Relaxed structures from a DFT study of interstitial W in Ge4Se3S (P-1)

They can include metastable forms and reference structures, such as a clean host or a free molecule. Learned potentials proposed many of the starting structures, and made any amorphous part.

A periodic cell (Ge32S8Se24W, charge +4), relaxed in r2SCAN+rVV10:
65
Lattice="-11.7588 0.0165 -0.0215 3.5389 -2.9523 -10.8487 -3.7098 -11.5476 0.0072" pbc="T T T"
Ge 1.068 -4.615 -10.197
Ge -0.152 -13.214 -10.074
Ge -1.01 -7.687 -9.571
Se -2.606 -13.695 -9.464
Ge -5.954 -13.373 -9.537
Ge -3.487 -10.629 -9.487
Ge -9.301 -10.43 -9.43
Ge -6.978 -7.554 -9.404
Se -0.082 -10.807 -9.263
Se -1.252 -5.145 -9.314
Ge -4.564 -4.723 -9.346
Se -5.996 -10.872 -9.174
Se -3.52 -8.087 -9.161
Se -8.435 -13.749 -9.102
Se -9.453 -7.891 -9.11
Se -7.094 -5.057 -9.106
Se -7.676 -2.123 -7.169
Ge -2.944 -13.341 -7.057
S -2.944 -11.025 -7.063
S -10.235 -5.026 -7.073
S -8.878 -10.812 -7.03
Se -0.699 -8.037 -7.018
S -3.958 -5.106 -6.975
Se -1.659 -2.24 -7.011
Se -6.536 -7.905 -6.942
Ge -12.308 -10.585 -6.787
Ge -1.539 -4.784 -6.797
Ge -6.488 -10.459 -6.674
Ge -8.785 -13.186 -6.595
Ge -10.021 -7.524 -6.574
Ge -4.039 -7.483 -6.552
Ge -7.062 -4.464 -6.604
W -9.417 -3.393 -5.81
Ge 0.012 -4.108 -4.218
Ge -3.059 -1.244 -4.158
Ge -4.372 -9.792 -4.119
Ge -10.238 -9.701 -4.118
Ge -2.107 -7.021 -4.089
Ge -7.958 -6.926 -4.108
Ge -5.41 -4.01 -4.108
Ge -8.909 -1.114 -4.115
Se -4.289 -12.322 -3.854
Se -10.185 -12.252 -3.818
S -2 -9.429 -3.774
S -7.872 -9.346 -3.76
Se -11.375 -6.534 -3.848
Se -5.423 -6.527 -3.845
S -2.981 -3.634 -3.767
S -8.865 -3.63 -3.667
Se -11.769 -3.628 -1.737
Se -9.432 -0.767 -1.709
Se -10.81 -9.345 -1.629
Se -4.933 -9.336 -1.612
Se -8.387 -6.53 -1.575
Se -2.485 -6.515 -1.588
Se -5.914 -3.626 -1.594
Se -3.623 -0.68 -1.636
Ge -13.288 -9.754 -1.454
Ge -7.487 -9.636 -1.373
Ge -2.536 -3.992 -1.387
Ge -0.161 -1.148 -1.397
Ge -10.898 -6.809 -1.282
Ge -4.994 -6.785 -1.312
Ge -6.124 -1.131 -1.251
Ge -8.21 -4.211 -0.554

A periodic cell (Ge32S8Se24W, charge +2), relaxed in r2SCAN+rVV10 with forces of up to 0.11 eV/Å left:
65
Lattice="-11.7588 0.0165 -0.0215 3.5389 -2.9523 -10.8487 -3.7098 -11.5476 0.0072" pbc="T T T"
Ge -4.857 -4.536 -10.589
Ge -11.943 -13.39 -9.619
Ge -5.98 -13.432 -9.509
Ge -3.448 -10.515 -9.475
Ge -6.865 -7.567 -9.474
Ge -1.065 -7.634 -9.49
Ge 1.286 -4.755 -9.494
Ge -9.292 -10.645 -9.441
Se -2.677 -13.772 -9.272
Se -8.545 -13.958 -9.237
Se -5.979 -10.878 -9.247
Se -0.08 -10.89 -9.21
Se -9.367 -8.091 -9.211
Se -3.566 -7.981 -9.163
Se -6.89 -4.972 -9.177
Se -1.204 -5.112 -9.131
W -5.7 -3.663 -7.23
S -3.014 -10.903 -7.096
S -10.004 -5.217 -7.063
S -8.756 -10.941 -6.981
Se -0.634 -8.001 -6.994
Se -6.512 -7.938 -7
S -4.012 -5.163 -6.997
Se -7.903 -2.154 -6.994
Se -1.88 -2.16 -7.027
Ge -3.038 -13.306 -6.764
Ge -6.36 -10.48 -6.741
Ge -0.633 -10.529 -6.731
Ge -9.875 -7.632 -6.723
Ge -4.02 -7.6 -6.662
Ge -1.644 -4.652 -6.591
Ge -8.66 -13.091 -6.163
Ge -7.95 -4.557 -6.232
Ge -8.851 -1.283 -4.523
Ge -10.201 -9.743 -4.181
Ge -11.307 -4.014 -4.201
Ge -4.385 -9.706 -4.122
Ge -7.867 -6.973 -4.122
Ge -2.015 -6.93 -4.125
Ge -5.412 -4.017 -4.131
Ge -3.075 -1.216 -4.105
Se -10.114 -12.359 -3.942
Se -4.298 -12.283 -3.912
Se -11.238 -6.528 -3.851
S -8.818 -3.671 -3.931
S -7.834 -9.377 -3.789
S -2.001 -9.349 -3.813
Se -5.356 -6.552 -3.834
S -3.023 -3.599 -3.833
Se -9.488 -0.65 -1.881
Se -10.778 -9.396 -1.681
Se -11.769 -3.597 -1.69
Se -4.887 -9.387 -1.595
Se -8.31 -6.519 -1.625
Se -2.439 -6.469 -1.62
Se -5.888 -3.639 -1.565
Se -3.525 -0.715 -1.633
Ge -13.304 -9.645 -1.487
Ge -7.409 -9.704 -1.391
Ge -8.358 -4.006 -1.432
Ge -2.53 -3.943 -1.42
Ge -0.218 -1.089 -1.414
Ge -10.836 -6.856 -1.346
Ge -4.946 -6.839 -1.304
Ge -5.994 -1.158 -1.338

A periodic cell (Ge32S8Se24W), relaxed in r2SCAN+rVV10:
65
Lattice="-11.7588 0.0165 -0.0215 3.5389 -2.9523 -10.8487 -3.7098 -11.5476 0.0072" pbc="T T T"
Ge -11.733 -13.369 -9.665
Ge 1.343 -4.818 -9.63
Ge -5.876 -13.471 -9.531
Ge -3.416 -10.685 -9.485
Ge -9.317 -10.453 -9.507
Ge -0.995 -7.665 -9.531
Ge -7.036 -7.513 -9.48
Se -2.48 -13.824 -9.362
Ge -4.578 -4.764 -9.365
Se -5.936 -10.945 -9.256
Se -0.066 -10.827 -9.346
Se -1.158 -5.131 -9.317
Se -8.367 -13.803 -9.158
Se -3.527 -8.125 -9.191
Se -9.494 -7.937 -9.151
Se -7.068 -5.006 -9.083
Se -11.476 -13.406 -7.094
S -2.89 -11.097 -7.074
S -8.843 -10.877 -7.101
S -9.994 -5.086 -7.15
Se -6.549 -8.045 -7.023
Se -0.791 -7.938 -7.018
S -4.053 -5.156 -7.02
Se -1.676 -2.286 -7.016
Ge 0.785 -1.903 -6.933
Ge -12.258 -10.652 -6.779
Ge -6.454 -10.568 -6.767
Ge -1.616 -4.87 -6.755
Ge -8.926 -13.247 -6.625
Ge -4.084 -7.527 -6.599
Ge -10.112 -7.498 -6.546
Ge -7.724 -5.064 -6.484
W -9.293 -3.282 -5.491
Ge 0.062 -4.039 -4.451
Ge -12.677 -12.352 -4.382
Ge -10.174 -9.729 -4.177
Ge -4.37 -9.722 -4.169
Ge -3.15 -1.151 -4.204
Ge -7.909 -6.889 -4.105
Ge -2.041 -6.937 -4.144
Ge -5.506 -3.902 -4.079
Se -10.158 -12.255 -3.885
Se -4.323 -12.262 -3.941
Se -11.301 -6.508 -3.927
Se -5.41 -6.473 -3.878
S -7.811 -9.332 -3.822
S -2 -9.323 -3.808
S -3.134 -3.54 -3.807
S -8.808 -3.631 -3.433
Se -11.798 -3.583 -1.848
Se -9.427 -0.691 -1.834
Se -10.772 -9.352 -1.695
Se -4.883 -9.364 -1.683
Se -2.457 -6.426 -1.663
Se -3.562 -0.673 -1.706
Ge -13.29 -9.725 -1.476
Se -8.343 -6.539 -1.547
Se -5.894 -3.598 -1.547
Ge -0.147 -1.108 -1.462
Ge -7.406 -9.696 -1.446
Ge -10.855 -6.828 -1.378
Ge -4.948 -6.837 -1.359
Ge -2.538 -3.88 -1.435
Ge -6.053 -1.066 -1.336
Ge -8.214 -4.183 -0.577

A periodic cell (Ge32S8Se24W, atomic moments summing to 1.5 μB), relaxed in r2SCAN+rVV10 with forces of up to 0.20 eV/Å left:
65
Lattice="-11.7588 0.0165 -0.0215 3.5389 -2.9523 -10.8487 -3.7098 -11.5476 0.0072" pbc="T T T"
Ge -4.663 -4.688 -9.989
Ge -11.827 -13.385 -9.617
Ge -5.927 -13.441 -9.564
Ge -9.306 -10.648 -9.49
Ge -3.464 -10.504 -9.488
Ge -6.917 -7.646 -9.528
Ge -1.071 -7.623 -9.484
Ge 1.385 -4.795 -9.478
Se -8.467 -13.741 -9.431
Se -7.124 -5.071 -9.434
Se -2.549 -13.812 -9.24
Se -5.972 -10.887 -9.244
Se -0.09 -10.883 -9.246
Se -9.407 -8.08 -9.242
Se -3.573 -7.974 -9.151
Se -1.166 -5.115 -9.142
W -5.55 -3.959 -7.667
S -8.844 -11 -7.09
S -3.005 -10.909 -7.104
S -9.807 -5.187 -7.104
Se -7.654 -2.211 -7.078
Se -1.824 -2.197 -7.056
Se -0.613 -7.992 -7
Se -6.516 -7.945 -7.016
Ge -0.618 -10.544 -6.753
Ge -9.836 -7.589 -6.756
S -3.911 -5.258 -6.772
Ge -2.996 -13.31 -6.74
Ge -6.485 -10.528 -6.748
Ge -1.533 -4.701 -6.653
Ge -4.001 -7.704 -6.629
Ge -5.228 -1.73 -6.308
Ge -7.598 -4.745 -6.239
Ge -9.029 -1.148 -4.271
Ge -10.215 -9.724 -4.185
Ge -11.295 -3.982 -4.205
Ge -4.376 -9.729 -4.146
Ge -7.902 -6.902 -4.125
Ge -2.016 -6.919 -4.145
Ge -3.19 -1.155 -4.118
Ge -5.457 -3.956 -4.003
Se -10.229 -12.29 -3.86
Se -4.356 -12.288 -3.909
Se -11.246 -6.512 -3.858
S -7.838 -9.368 -3.82
S -1.987 -9.335 -3.83
Se -5.394 -6.507 -3.786
S -8.901 -3.536 -3.816
S -3.071 -3.549 -3.748
Se -9.473 -0.655 -1.797
Se -10.77 -9.353 -1.69
Se -11.811 -3.583 -1.708
Se -4.888 -9.375 -1.636
Se -2.458 -6.464 -1.637
Se -8.353 -6.432 -1.615
Se -3.575 -0.684 -1.614
Ge -13.297 -9.675 -1.485
Se -5.979 -3.565 -1.535
Ge -7.417 -9.69 -1.431
Ge -8.514 -3.899 -1.386
Ge -2.56 -3.932 -1.38
Ge -0.195 -1.068 -1.415
Ge -10.85 -6.823 -1.342
Ge -4.953 -6.847 -1.285
Ge -6.081 -1.032 -1.308

A periodic cell (Ge32S8Se24W, charge -2), relaxed in r2SCAN+rVV10 with forces of up to 0.39 eV/Å left:
65
Lattice="-11.7588 0.0165 -0.0215 3.5389 -2.9523 -10.8487 -3.7098 -11.5476 0.0072" pbc="T T T"
Ge -11.582 -13.17 -9.767
Ge -9.131 -10.702 -9.78
Ge -6.946 -7.671 -9.602
Ge -5.971 -13.326 -9.481
Se -0.463 -10.781 -9.511
Ge -4.422 -4.943 -9.492
Ge 1.403 -4.799 -9.455
Ge -1.008 -7.731 -9.435
Se -9.416 -8.107 -9.342
Se -6.987 -5.126 -9.325
Se -8.389 -14.009 -9.203
Se -2.415 -13.838 -9.232
Ge -3.063 -10.767 -9.248
Se -3.483 -8.195 -9.203
Se -1.115 -5.149 -9.174
Se -6.477 -10.854 -9.143
W -10.489 -11.55 -7.743
Se -6.472 -7.89 -7.067
S -9.879 -5.203 -7.138
S -4.016 -5.231 -7.109
Se -1.762 -2.181 -7.015
S -2.851 -11.016 -6.922
Se -0.573 -8.061 -6.936
Ge -7.504 -4.832 -6.858
Se -7.813 -2.223 -6.91
Ge -9.79 -7.678 -6.839
Ge -5.29 -1.943 -6.754
Ge -6.539 -10.409 -6.682
Ge -3.941 -7.619 -6.749
Ge -1.668 -4.718 -6.718
Ge 0.824 -1.885 -6.745
S -8.984 -10.381 -6.518
Ge -12.26 -10.537 -6.253
Ge -6.892 -12.669 -4.192
Ge -10.232 -9.805 -4.217
Ge -4.488 -9.679 -4.181
Ge -2.085 -6.88 -4.167
Ge -11.291 -3.975 -4.171
Ge -5.49 -3.931 -4.165
Ge -8.959 -1.141 -4.186
Ge -7.934 -6.935 -4.082
Se -4.367 -12.241 -3.903
Se -11.305 -6.505 -3.859
Se -5.394 -6.51 -3.897
Se -10.188 -12.315 -3.765
S -8.925 -3.608 -3.767
S -3.1 -3.526 -3.841
S -7.834 -9.305 -3.668
S -2.115 -9.24 -3.707
Se -4.918 -9.369 -1.692
Se -10.856 -9.347 -1.654
Se -2.496 -6.394 -1.689
Se -11.893 -3.526 -1.701
Se -9.477 -0.634 -1.711
Se -8.345 -6.488 -1.597
Se -5.967 -3.607 -1.608
Se -3.569 -0.674 -1.644
Ge -2.651 -3.87 -1.451
Ge -13.337 -9.641 -1.352
Ge -4.983 -6.822 -1.408
Ge -8.483 -3.965 -1.395
Ge -0.22 -1.001 -1.412
Ge -7.417 -9.685 -1.307
Ge -10.908 -6.84 -1.329
Ge -6.043 -1.083 -1.265

A periodic cell (Ge32S8Se24W, charge -2, atomic moments summing to 1.5 μB), relaxed in r2SCAN+rVV10 with forces of up to 0.26 eV/Å left:
65
Lattice="-11.7588 0.0165 -0.0215 3.5389 -2.9523 -10.8487 -3.7098 -11.5476 0.0072" pbc="T T T"
Ge -11.677 -13.193 -9.896
Ge -9.175 -10.72 -9.8
Se -0.529 -10.753 -9.603
Ge -6.951 -7.66 -9.586
Ge -5.924 -13.312 -9.507
Ge -4.445 -4.912 -9.478
Ge -1.019 -7.723 -9.435
Ge 1.417 -4.802 -9.426
Ge -3.14 -10.716 -9.25
Se -9.416 -8.131 -9.321
Se -7 -5.097 -9.285
Se -8.351 -13.966 -9.233
Se -2.391 -13.841 -9.205
Se -3.503 -8.157 -9.189
Se -1.106 -5.126 -9.172
Se -6.5 -10.86 -9.106
W -10.673 -11.662 -7.873
Se -6.513 -7.899 -7.055
S -9.863 -5.217 -7.101
S -4.025 -5.182 -7.093
Se -1.703 -2.164 -7.028
S -2.872 -10.987 -6.918
Se -0.589 -8.021 -6.939
Ge -8.834 -13.352 -6.761
Ge -9.798 -7.713 -6.829
Ge -7.502 -4.867 -6.804
Se -7.704 -2.233 -6.753
Ge -3.986 -7.583 -6.713
Ge -1.658 -4.699 -6.712
Ge 0.873 -1.857 -6.715
Ge -6.62 -10.463 -6.63
S -9.063 -10.6 -6.542
Ge -12.288 -10.501 -6.296
Ge -6.851 -12.645 -4.164
Ge -10.219 -9.835 -4.236
Ge -4.449 -9.702 -4.199
Ge -2.079 -6.881 -4.162
Ge -5.466 -3.903 -4.152
Ge -8.895 -1.194 -4.232
Ge -7.959 -6.906 -4.113
Ge -11.284 -3.995 -4.147
Se -4.322 -12.241 -3.878
Se -5.421 -6.478 -3.939
S -7.852 -9.313 -3.764
Se -11.317 -6.523 -3.828
S -8.91 -3.643 -3.752
S -3.07 -3.513 -3.839
Se -10.144 -12.324 -3.729
S -2.096 -9.247 -3.693
Se -10.821 -9.365 -1.659
Se -4.967 -9.336 -1.739
Se -2.536 -6.382 -1.699
Se -11.869 -3.539 -1.679
Se -9.436 -0.666 -1.724
Se -8.352 -6.501 -1.605
Se -5.947 -3.607 -1.612
Se -3.547 -0.658 -1.615
Ge -2.635 -3.862 -1.454
Ge -7.462 -9.669 -1.389
Ge -5.038 -6.791 -1.445
Ge -8.468 -3.973 -1.384
Ge -0.166 -1.005 -1.377
Ge -13.302 -9.677 -1.333
Ge -10.916 -6.864 -1.292
Ge -6.02 -1.078 -1.231

A periodic cell (Ge32S8Se24W, charge -1, atomic moments summing to 0.7 μB), relaxed in r2SCAN+rVV10 with forces of up to 0.13 eV/Å left:
65
Lattice="-11.7588 0.0165 -0.0215 3.5389 -2.9523 -10.8487 -3.7098 -11.5476 0.0072" pbc="T T T"
Ge -11.607 -13.181 -9.811
Ge -9.094 -10.737 -9.782
Ge -6.938 -7.689 -9.593
Ge -5.934 -13.34 -9.486
Se -0.47 -10.781 -9.518
Ge -0.999 -7.711 -9.454
Ge -4.429 -4.983 -9.493
Ge 1.412 -4.798 -9.445
Se -8.36 -14.041 -9.295
Se -9.402 -8.159 -9.32
Se -6.992 -5.135 -9.328
Se -2.39 -13.837 -9.203
Ge -3.102 -10.729 -9.241
Se -3.472 -8.182 -9.192
Se -1.109 -5.149 -9.174
Se -6.45 -10.869 -9.1
W -10.57 -11.529 -7.771
Se -6.487 -7.911 -7.057
S -9.856 -5.194 -7.125
S -4.022 -5.216 -7.103
Se -1.75 -2.198 -7.012
S -2.888 -10.986 -6.91
Se -0.565 -8.034 -6.944
Ge -7.492 -4.848 -6.862
Se -7.728 -2.19 -6.885
Ge -5.173 -1.891 -6.887
Ge -9.776 -7.667 -6.825
Ge -3.957 -7.604 -6.732
Ge -1.664 -4.729 -6.709
Ge 0.821 -1.863 -6.725
Ge -6.568 -10.434 -6.631
S -9.032 -10.435 -6.512
Ge -12.311 -10.452 -6.213
Ge -10.248 -9.795 -4.154
Ge -4.471 -9.708 -4.199
Ge -2.069 -6.888 -4.165
Ge -11.309 -3.962 -4.174
Ge -5.482 -3.919 -4.166
Ge -8.959 -1.16 -4.162
Ge -3.167 -1.13 -4.183
Ge -7.958 -6.914 -4.093
Se -4.352 -12.25 -3.887
Se -11.297 -6.496 -3.859
Se -5.415 -6.49 -3.91
S -8.929 -3.595 -3.788
S -3.092 -3.537 -3.834
Se -10.179 -12.305 -3.742
S -7.888 -9.304 -3.696
S -2.105 -9.261 -3.707
Se -4.951 -9.358 -1.721
Se -2.516 -6.41 -1.694
Se -11.88 -3.547 -1.694
Se -9.483 -0.655 -1.703
Se -10.842 -9.338 -1.631
Se -8.368 -6.463 -1.609
Se -5.959 -3.605 -1.629
Se -3.568 -0.672 -1.641
Ge -2.638 -3.883 -1.451
Ge -13.324 -9.665 -1.362
Ge -5.017 -6.811 -1.431
Ge -8.482 -3.939 -1.411
Ge -0.222 -1.024 -1.391
Ge -7.443 -9.691 -1.328
Ge -10.914 -6.823 -1.333
Ge -6.044 -1.087 -1.253

A periodic cell (Ge32S8Se24W, charge -1, atomic moments summing to 2.3 μB), relaxed in r2SCAN+rVV10 with forces of up to 0.29 eV/Å left:
65
Lattice="-11.7588 0.0165 -0.0215 3.5389 -2.9523 -10.8487 -3.7098 -11.5476 0.0072" pbc="T T T"
Ge -11.813 -13.286 -10.104
Ge -9.077 -10.577 -9.986
Se -0.58 -10.689 -9.668
Ge -6.931 -7.574 -9.593
Ge -6.113 -13.276 -9.473
Ge -0.985 -7.729 -9.463
Ge 1.355 -4.835 -9.422
Ge -4.608 -4.635 -9.401
Ge -3.219 -10.705 -9.256
Se -9.374 -8.101 -9.299
Se -2.422 -13.873 -9.202
Se -6.386 -10.799 -9.189
Se -3.477 -8.139 -9.195
Se -1.156 -5.138 -9.161
Se -7.092 -5.028 -9.219
Se -8.56 -13.681 -8.871
W -10.631 -11.783 -8.282
Se -6.505 -7.922 -7.065
S -9.935 -5.225 -7.068
S -4.08 -5.13 -7.066
Se -0.548 -8.083 -6.983
Se -1.728 -2.136 -7.019
S -2.808 -11.014 -6.934
Ge -9.816 -7.658 -6.78
S -8.988 -10.949 -6.661
Ge -6.54 -10.496 -6.712
Ge -3.996 -7.555 -6.731
Ge -7.571 -4.812 -6.723
Ge -1.711 -4.682 -6.717
Se -7.654 -2.199 -6.738
Ge 0.851 -1.864 -6.706
Ge -12.143 -10.606 -6.477
Ge -5.166 -1.789 -6.156
Ge -4.41 -9.742 -4.272
Ge -10.234 -9.808 -4.248
Ge -2.048 -6.928 -4.2
Ge -8.957 -1.187 -4.19
Ge -7.925 -6.916 -4.143
Ge -11.279 -3.986 -4.142
Ge -5.4 -3.936 -4.053
Ge -3.098 -1.151 -4.054
Se -11.283 -6.534 -3.909
Se -5.387 -6.478 -3.942
Se -4.313 -12.257 -3.842
S -7.85 -9.348 -3.816
S -2.05 -9.315 -3.788
S -8.893 -3.628 -3.774
Se -10.183 -12.308 -3.7
S -3.017 -3.552 -3.732
Se -4.974 -9.332 -1.791
Se -10.829 -9.356 -1.699
Se -2.482 -6.456 -1.7
Se -9.44 -0.659 -1.651
Se -8.314 -6.495 -1.64
Se -11.802 -3.594 -1.643
Se -5.934 -3.605 -1.572
Se -3.535 -0.661 -1.57
Ge -13.323 -9.677 -1.442
Ge -7.478 -9.652 -1.442
Ge -10.894 -6.832 -1.38
Ge -5.002 -6.803 -1.449
Ge -8.464 -3.971 -1.398
Ge -2.547 -3.943 -1.348
Ge -0.165 -1.026 -1.31
Ge -6.012 -1.082 -1.181

A periodic cell (Ge32S8Se24W, charge +1, atomic moments summing to 0.8 μB), relaxed in r2SCAN+rVV10 with forces of up to 0.11 eV/Å left:
65
Lattice="-11.7588 0.0165 -0.0215 3.5389 -2.9523 -10.8487 -3.7098 -11.5476 0.0072" pbc="T T T"
Ge -4.856 -4.496 -10.477
Ge -11.958 -13.401 -9.588
Ge -6.035 -13.464 -9.474
Ge -3.457 -10.559 -9.478
Ge -1.053 -7.66 -9.509
Ge -6.861 -7.531 -9.458
Ge 1.346 -4.78 -9.489
Ge -9.294 -10.655 -9.428
Se -2.697 -13.791 -9.295
Se -5.991 -10.891 -9.24
Se -0.094 -10.887 -9.236
Se -9.367 -8.086 -9.207
Se -3.55 -8.032 -9.18
Se -1.147 -5.139 -9.179
Se -8.586 -13.917 -9.135
Se -6.907 -4.961 -9.093
S -3.011 -10.937 -7.106
S -10.004 -5.212 -7.067
S -3.946 -5.208 -7.128
W -5.731 -3.668 -7.061
S -8.782 -10.921 -6.978
Se -0.647 -8.012 -7.006
Se -6.499 -7.943 -6.993
Se -7.95 -2.171 -7.014
Se -1.873 -2.195 -7.009
Ge -3.032 -13.349 -6.789
Ge -0.63 -10.552 -6.763
Ge -6.377 -10.483 -6.74
Ge -9.893 -7.622 -6.732
Ge -3.993 -7.575 -6.673
Ge -1.65 -4.706 -6.635
Ge -8.72 -13.056 -6.075
Ge -7.94 -4.621 -6.148
Ge -8.868 -1.268 -4.612
Ge -5.342 -4.037 -4.251
Ge -10.219 -9.725 -4.181
Ge 0.438 -4.004 -4.173
Ge -4.366 -9.716 -4.14
Ge -7.871 -6.953 -4.146
Ge -2.011 -6.934 -4.134
Ge -3.045 -1.199 -4.128
Se -10.139 -12.331 -3.939
Se -4.254 -12.281 -3.891
Se -5.352 -6.55 -3.869
S -8.841 -3.63 -3.917
S -2.987 -3.597 -3.85
S -7.849 -9.372 -3.811
S -1.991 -9.349 -3.796
Se -11.236 -6.51 -3.849
Se -9.455 -0.639 -1.827
Se -10.78 -9.386 -1.673
Se -11.763 -3.586 -1.674
Se -4.903 -9.379 -1.626
Se -8.314 -6.48 -1.645
Se -2.447 -6.455 -1.633
Se -5.892 -3.628 -1.649
Se -3.528 -0.71 -1.645
Ge -13.308 -9.649 -1.46
Ge -7.422 -9.704 -1.415
Ge -8.356 -3.963 -1.423
Ge -2.528 -3.924 -1.428
Ge -0.184 -1.068 -1.386
Ge -10.833 -6.844 -1.346
Ge -4.956 -6.831 -1.334
Ge -5.989 -1.167 -1.305

A periodic cell (Ge32S8Se24W, charge +1, atomic moments summing to 2.3 μB), relaxed in r2SCAN+rVV10 with forces of up to 0.11 eV/Å left:
65
Lattice="-11.7588 0.0165 -0.0215 3.5389 -2.9523 -10.8487 -3.7098 -11.5476 0.0072" pbc="T T T"
Ge -4.825 -4.535 -10.333
Ge -11.952 -13.424 -9.556
Ge -3.475 -10.576 -9.487
Ge -1.065 -7.68 -9.517
Ge -6.89 -7.526 -9.465
Ge 1.32 -4.784 -9.498
Ge -6.022 -13.473 -9.445
Ge -9.32 -10.627 -9.447
Se -2.693 -13.797 -9.273
Se -6.001 -10.908 -9.24
Se -0.111 -10.907 -9.233
Se -9.4 -8.053 -9.24
Se -3.565 -8.039 -9.238
Se -1.175 -5.163 -9.215
Se -8.566 -13.908 -9.067
Se -6.944 -4.995 -9.043
S -3.949 -5.211 -7.164
S -3.031 -10.922 -7.109
S -10.068 -5.209 -7.079
S -8.812 -10.905 -7.026
Se -6.51 -7.951 -7.001
Se -0.665 -8.029 -7.014
Se -7.921 -2.205 -6.983
Se -1.866 -2.216 -6.978
W -5.715 -3.62 -6.933
Ge -3.043 -13.338 -6.779
Ge -0.652 -10.56 -6.767
Ge -9.906 -7.607 -6.765
Ge -6.433 -10.487 -6.743
Ge -4.002 -7.588 -6.72
Ge -1.64 -4.753 -6.679
Ge -8.018 -4.65 -6.033
Ge -8.618 -13.004 -5.943
Ge -12.662 -12.738 -4.641
Ge -5.208 -4.126 -4.37
Ge -10.239 -9.638 -4.176
Ge -7.84 -6.962 -4.164
Ge 0.355 -3.997 -4.181
Ge -4.305 -9.773 -4.135
Ge -1.992 -6.965 -4.137
Ge -2.972 -1.115 -4.107
Se -10.19 -12.227 -3.976
S -8.953 -3.585 -3.953
Se -5.309 -6.586 -3.869
Se -11.236 -6.506 -3.852
Se -4.097 -12.304 -3.842
S -7.849 -9.364 -3.818
S -1.947 -9.368 -3.765
S -2.969 -3.571 -3.843
Se -5.912 -3.608 -1.925
Se -10.759 -9.374 -1.651
Se -8.309 -6.461 -1.677
Se -11.768 -3.602 -1.672
Se -9.403 -0.67 -1.736
Se -4.887 -9.389 -1.63
Se -2.427 -6.471 -1.629
Se -3.568 -0.695 -1.595
Ge -8.376 -3.957 -1.52
Ge -13.281 -9.674 -1.411
Ge -7.415 -9.688 -1.413
Ge -2.534 -3.943 -1.399
Ge -6.025 -1.122 -1.446
Ge -4.925 -6.85 -1.305
Ge -10.831 -6.83 -1.345
Ge -0.128 -1.086 -1.338

A periodic cell (Ge32S8Se24W, charge +3, atomic moments summing to 2.4 μB), relaxed in r2SCAN+rVV10 with forces of up to 0.12 eV/Å left:
65
Lattice="-11.7588 0.0165 -0.0215 3.5389 -2.9523 -10.8487 -3.7098 -11.5476 0.0072" pbc="T T T"
Ge -4.882 -4.505 -10.385
Ge -11.885 -13.369 -9.599
Ge -6.022 -13.462 -9.479
Ge -3.475 -10.554 -9.521
Ge -1.037 -7.675 -9.535
Ge -9.294 -10.642 -9.393
Ge -6.868 -7.533 -9.439
Ge 1.439 -4.813 -9.415
Se -2.603 -13.823 -9.276
Se -3.55 -8.021 -9.268
Se -1.09 -5.149 -9.259
Se -6.006 -10.896 -9.245
Se -0.095 -10.87 -9.245
Se -9.371 -8.07 -9.196
Se -8.554 -13.902 -9.057
Se -6.919 -4.975 -8.987
S -3.916 -5.214 -7.201
S -3.04 -10.902 -7.142
Se -0.663 -7.998 -7.02
Se -6.468 -7.949 -6.993
S -10.02 -5.197 -6.992
Se -1.819 -2.217 -7.023
Se -7.786 -2.123 -7.011
S -8.765 -10.86 -6.916
W -5.717 -3.651 -6.948
Ge -3.024 -13.303 -6.82
Ge -0.668 -10.524 -6.787
Ge -3.956 -7.597 -6.751
Ge -6.344 -10.477 -6.743
Ge -9.91 -7.626 -6.72
Ge -1.602 -4.747 -6.744
Ge -8.74 -12.899 -5.851
Ge -7.966 -4.763 -5.944
Ge -12.646 -12.809 -4.741
Ge -5.215 -4.162 -4.298
Ge -10.295 -9.575 -4.166
Ge -2.011 -6.991 -4.154
Ge 0.337 -4.034 -4.186
Ge -4.387 -9.712 -4.15
Ge -7.846 -6.932 -4.117
Ge -3.033 -1.273 -4.081
S -8.942 -3.621 -3.993
Se -4.328 -12.299 -3.896
Se -10.229 -12.187 -3.942
S -2.007 -9.4 -3.79
S -7.888 -9.309 -3.831
Se -5.32 -6.589 -3.845
Se -11.25 -6.526 -3.844
S -2.948 -3.635 -3.828
Se -5.901 -3.625 -1.888
Se -9.502 -0.669 -1.797
Se -8.335 -6.455 -1.669
Se -11.748 -3.612 -1.67
Se -3.577 -0.681 -1.717
Se -10.803 -9.386 -1.648
Se -4.91 -9.381 -1.636
Se -2.416 -6.5 -1.63
Ge -8.385 -3.952 -1.527
Ge -13.337 -9.679 -1.441
Ge -7.436 -9.655 -1.441
Ge -6.021 -1.151 -1.413
Ge -0.214 -1.102 -1.353
Ge -4.913 -6.85 -1.261
Ge -10.873 -6.843 -1.332
Ge -2.496 -3.993 -1.344
